HgCd4Po5 (space group R3m) / r2SCAN+rVV10 / optical absorption per unit volume of a small spherical particle in water between 400 and 700 nm: 12 μm²/μm³ / optical absorption per unit volume of a small spherical particle in water between 700 and 1350 nm: 2.4 μm²/μm³
Y2Pd4ZnGe3 (space group P-4m2) / DFT-r2SCAN / optical absorption per unit volume of a small spherical particle in water between 400 and 700 nm: 26 μm²/μm³ / optical absorption per unit volume of a small spherical particle in water between 700 and 1350 nm: 6.6 μm²/μm³